We ran HSE06 on Sn substituting for Pt in Cr3PtN (Pm-3m) (25% Sn) (remark: not the ground state; doubtful) and found that its electronic DOS in a window of about ±0.4 eV centered on the Fermi energy is 0.584 states/eV per atom.